Relaxed structures from a DFT study of the etch step (*Si)(*SiH)2Si• + CF3I(g) → (*Si)(*SiH)2SiI + CF3(g) (the dangling bond taking I from CF3I) on Si(110), with one H on each top Si atom

They can include metastable forms, forms that only their symmetry keeps from distorting, and reference structures, such as a clean host or a free molecule. Many lattices were held, and may come from another functional. Learned potentials proposed many of the starting structures, and made any amorphous part.

A slab (1 C, 3 F, 23 H, 1 I and 60 Si atoms, net moment 1 μB), relaxed in r2SCAN+rVV10 with the first 24 atoms held:
88
Lattice="11.531 0 0 0 10.8715 0 0 0 27.5" pbc="T T F"
H 0 0.874 6
H 3.844 0.874 6
H 7.687 0.874 6
H 1.922 3.203 6
H 5.766 3.203 6
H 9.609 3.203 6
H 0 6.309 6
H 3.844 6.309 6
H 7.687 6.309 6
H 1.922 8.639 6
H 5.766 8.639 6
H 9.609 8.639 6
Si 0 0 7.214
Si 3.844 0 7.214
Si 7.687 0 7.214
Si 1.922 4.077 7.214
Si 5.766 4.077 7.214
Si 9.609 4.077 7.214
Si 0 5.436 7.214
Si 3.844 5.436 7.214
Si 7.687 5.436 7.214
Si 1.922 9.513 7.214
Si 5.766 9.513 7.214
Si 9.609 9.513 7.214
Si 0 1.362 9.124
Si 3.845 1.36 9.124
Si 7.686 1.361 9.124
Si 1.923 2.719 9.126
Si 5.765 2.718 9.121
Si 9.609 2.719 9.127
Si 0 6.796 9.125
Si 3.844 6.795 9.129
Si 7.687 6.794 9.129
Si 1.922 8.153 9.126
Si 5.765 8.153 9.128
Si 9.609 8.152 9.125
Si 0 0.003 11.04
Si 1.923 4.081 11.042
Si 5.766 4.077 11.038
Si 9.609 4.081 11.043
Si 0.001 5.437 11.042
Si 1.921 9.516 11.04
Si 5.765 9.51 11.05
Si 9.61 9.516 11.038
Si 3.845 10.87 11.04
Si 7.687 10.87 11.038
Si 3.846 5.437 11.051
Si 7.685 5.437 11.051
Si 0 1.362 12.958
Si 3.843 1.36 12.955
Si 7.69 1.359 12.952
Si 1.922 2.718 12.955
Si 5.767 2.712 12.957
Si 9.61 2.72 12.959
Si 0 6.801 12.957
Si 3.84 6.798 12.97
Si 7.69 6.799 12.969
Si 1.92 8.159 12.959
Si 5.765 8.155 12.978
Si 9.611 8.159 12.957
Si 5.767 4.112 14.816
Si 3.841 0.003 14.868
Si 7.695 0.001 14.863
Si 1.915 4.083 14.865
Si 9.612 4.082 14.872
Si 3.842 5.417 14.879
Si 7.69 5.421 14.882
Si 11.529 5.431 14.863
Si 1.923 9.527 14.868
Si 5.767 9.538 14.881
Si 9.612 9.525 14.865
Si 0.001 10.868 14.867
H 0 0.87 16.08
H 3.826 0.89 16.07
H 7.712 0.89 16.063
H 1.896 3.207 16.076
H 9.621 3.209 16.086
H 0.002 6.3 16.079
H 3.853 6.28 16.1
H 7.677 6.288 16.098
H 1.925 8.656 16.082
H 5.769 8.676 16.102
H 9.61 8.653 16.079
F 5.793 0.901 18.118
F 7.118 2.605 18.25
I 4.332 3.384 18.496
C 6.013 2.054 18.747
F 6.212 1.797 20.038

A slab (1 C, 3 F, 23 H, 1 I and 60 Si atoms, net moment 1 μB), relaxed in r2SCAN+rVV10 with the first 24 atoms held:
88
Lattice="11.531 0 0 0 10.8715 0 0 0 27.5" pbc="T T F"
H 0 0.874 6
H 3.844 0.874 6
H 7.687 0.874 6
H 1.922 3.203 6
H 5.766 3.203 6
H 9.609 3.203 6
H 0 6.309 6
H 3.844 6.309 6
H 7.687 6.309 6
H 1.922 8.639 6
H 5.766 8.639 6
H 9.609 8.639 6
Si 0 0 7.214
Si 3.844 0 7.214
Si 7.687 0 7.214
Si 1.922 4.077 7.214
Si 5.766 4.077 7.214
Si 9.609 4.077 7.214
Si 0 5.436 7.214
Si 3.844 5.436 7.214
Si 7.687 5.436 7.214
Si 1.922 9.513 7.214
Si 5.766 9.513 7.214
Si 9.609 9.513 7.214
Si 0 1.363 9.122
Si 3.844 1.361 9.128
Si 7.686 1.361 9.127
Si 1.923 2.717 9.124
Si 5.765 2.719 9.133
Si 9.608 2.717 9.124
Si 0 6.794 9.126
Si 3.845 6.795 9.124
Si 7.685 6.795 9.124
Si 1.922 8.153 9.126
Si 5.765 8.155 9.125
Si 9.609 8.153 9.125
Si 0 0.009 11.039
Si 3.844 0.007 11.049
Si 7.686 0.007 11.048
Si 1.924 4.07 11.044
Si 9.607 4.071 11.044
Si 0 5.424 11.036
Si 3.844 5.431 11.039
Si 7.687 5.432 11.038
Si 1.919 9.522 11.036
Si 5.765 9.521 11.037
Si 9.611 9.523 11.035
Si 5.766 4.072 11.064
Si -0.001 6.784 12.946
Si 3.838 6.815 12.933
Si 7.693 6.816 12.932
Si 1.908 8.152 12.939
Si 9.622 8.154 12.94
Si 3.838 1.349 12.986
Si 7.692 1.348 12.984
Si -0.001 1.358 12.966
Si 1.922 2.717 12.967
Si 5.765 2.702 12.998
Si 9.607 2.716 12.967
Si 5.765 8.166 12.951
Si 5.764 4.177 14.839
Si 3.819 5.47 14.849
Si 7.709 5.47 14.847
Si 1.922 4.092 14.87
Si 9.605 4.091 14.871
Si 11.529 5.431 14.865
Si 1.91 9.495 14.856
Si 5.766 9.506 14.878
Si 9.621 9.495 14.859
Si 3.829 10.828 14.882
Si 7.702 10.829 14.881
Si 0 10.85 14.867
H 0.002 0.844 16.085
H 3.781 0.808 16.104
H 7.754 0.817 16.097
H 1.936 3.23 16.089
H 9.589 3.229 16.091
H 3.843 6.332 16.068
H 7.685 6.332 16.066
H 11.529 6.31 16.074
H 1.9 8.614 16.063
H 5.762 8.595 16.061
H 9.631 8.613 16.065
I 5.776 3.076 17.08
F 6.087 10.282 18.23
C 6.566 0.402 18.966
F 7.887 0.378 18.983
F 6.076 0.356 20.192

A slab (1 C, 3 F, 23 H, 1 I and 60 Si atoms, net moment 1 μB), relaxed in r2SCAN+rVV10 with the first 24 atoms held:
88
Lattice="11.531 0 0 0 10.8715 0 0 0 27.5" pbc="T T F"
H 0 0.874 6
H 3.844 0.874 6
H 7.687 0.874 6
H 1.922 3.203 6
H 5.766 3.203 6
H 9.609 3.203 6
H 0 6.309 6
H 3.844 6.309 6
H 7.687 6.309 6
H 1.922 8.639 6
H 5.766 8.639 6
H 9.609 8.639 6
Si 0 0 7.214
Si 3.844 0 7.214
Si 7.687 0 7.214
Si 1.922 4.077 7.214
Si 5.766 4.077 7.214
Si 9.609 4.077 7.214
Si 0 5.436 7.214
Si 3.844 5.436 7.214
Si 7.687 5.436 7.214
Si 1.922 9.513 7.214
Si 5.766 9.513 7.214
Si 9.609 9.513 7.214
Si 0 1.363 9.123
Si 3.844 1.361 9.127
Si 7.687 1.361 9.127
Si 1.923 2.717 9.125
Si 5.765 2.718 9.133
Si 9.608 2.717 9.125
Si 0 6.794 9.126
Si 3.845 6.794 9.125
Si 7.686 6.795 9.124
Si 1.922 8.154 9.126
Si 5.765 8.155 9.124
Si 9.609 8.153 9.125
Si 0 0.01 11.041
Si 3.844 0.008 11.049
Si 7.687 0.007 11.048
Si 1.924 4.071 11.044
Si 9.607 4.07 11.045
Si 0 5.423 11.036
Si 3.845 5.431 11.04
Si 7.686 5.431 11.039
Si 1.919 9.523 11.036
Si 5.765 9.522 11.035
Si 9.612 9.523 11.035
Si 5.766 4.071 11.063
Si 0.001 6.783 12.945
Si 3.84 6.815 12.935
Si 7.692 6.815 12.934
Si 1.909 8.152 12.939
Si 5.766 8.167 12.948
Si 9.622 8.151 12.936
Si 7.693 1.348 12.985
Si 0 1.359 12.969
Si 3.839 1.351 12.986
Si 1.923 2.718 12.969
Si 5.766 2.704 12.998
Si 9.608 2.718 12.97
Si 5.766 4.172 14.845
Si 1.926 4.094 14.872
Si 9.606 4.095 14.873
Si 0 5.432 14.866
Si 3.825 5.47 14.851
Si 7.707 5.471 14.851
Si 1.911 9.492 14.857
Si 5.764 9.509 14.876
Si 9.623 9.488 14.855
Si -0.001 10.847 14.867
Si 3.826 10.83 14.883
Si 7.707 10.826 14.882
H 5.757 8.583 16.047
H 3.775 0.807 16.106
H 7.77 0.814 16.098
H 11.526 0.836 16.088
H 1.94 3.233 16.092
H 9.591 3.234 16.093
H 0.001 6.313 16.072
H 3.848 6.333 16.069
H 7.684 6.335 16.069
H 1.902 8.611 16.064
H 9.635 8.604 16.059
I 5.77 3.059 17.071
F 7.346 9.395 18.289
C 6.36 10.277 18.327
F 5.214 9.698 18.642
F 6.64 0.39 19.161

A slab (1 C, 3 F, 23 H, 1 I and 60 Si atoms, net moment 1 μB), relaxed in r2SCAN+rVV10 with the first 24 atoms held:
88
Lattice="11.531 0 0 0 10.8715 0 0 0 27.5" pbc="T T F"
H 0 0.874 6
H 3.844 0.874 6
H 7.687 0.874 6
H 1.922 3.203 6
H 5.766 3.203 6
H 9.609 3.203 6
H 0 6.309 6
H 3.844 6.309 6
H 7.687 6.309 6
H 1.922 8.639 6
H 5.766 8.639 6
H 9.609 8.639 6
Si 0 0 7.214
Si 3.844 0 7.214
Si 7.687 0 7.214
Si 1.922 4.077 7.214
Si 5.766 4.077 7.214
Si 9.609 4.077 7.214
Si 0 5.436 7.214
Si 3.844 5.436 7.214
Si 7.687 5.436 7.214
Si 1.922 9.513 7.214
Si 5.766 9.513 7.214
Si 9.609 9.513 7.214
Si 0 1.362 9.123
Si 3.844 1.36 9.128
Si 7.687 1.36 9.128
Si 1.924 2.716 9.124
Si 5.766 2.717 9.132
Si 9.608 2.716 9.124
Si 0 6.795 9.125
Si 3.845 6.795 9.123
Si 7.685 6.795 9.123
Si 1.922 8.154 9.126
Si 5.765 8.156 9.126
Si 9.609 8.154 9.126
Si 0 0.008 11.041
Si 1.924 4.069 11.044
Si 9.608 4.07 11.043
Si 0 5.423 11.034
Si 3.844 5.43 11.036
Si 7.688 5.43 11.036
Si 1.921 9.522 11.036
Si 5.766 9.522 11.04
Si 9.611 9.522 11.036
Si 3.845 0.008 11.052
Si 7.686 0.008 11.05
Si 5.766 4.072 11.061
Si 0.001 6.783 12.944
Si 3.841 6.816 12.93
Si 7.692 6.816 12.93
Si 1.91 8.151 12.939
Si 9.623 8.152 12.939
Si 7.693 1.349 12.987
Si 0 1.356 12.968
Si 3.839 1.35 12.99
Si 1.922 2.716 12.968
Si 5.766 2.704 12.994
Si 9.609 2.716 12.966
Si 5.766 8.167 12.956
Si 5.766 4.183 14.831
Si 3.819 5.472 14.846
Si 7.712 5.471 14.846
Si 1.923 4.093 14.871
Si 9.608 4.092 14.868
Si 0 5.433 14.864
Si 1.911 9.489 14.857
Si 5.767 9.508 14.885
Si 9.621 9.49 14.859
Si 0.001 10.844 14.867
Si 3.827 10.826 14.884
Si 7.706 10.828 14.884
H 0.003 0.836 16.086
H 3.768 0.797 16.112
H 7.767 0.805 16.106
H 1.94 3.234 16.093
H 9.594 3.231 16.088
H 3.845 6.338 16.061
H 7.687 6.335 16.063
H 11.529 6.311 16.072
H 1.901 8.608 16.064
H 5.766 8.604 16.073
H 9.631 8.607 16.064
I 5.77 3.037 17.049
F 6.162 10.303 18.334
C 5.798 0.499 19.028
F 4.578 0.353 19.513
F 6.668 0.758 19.989
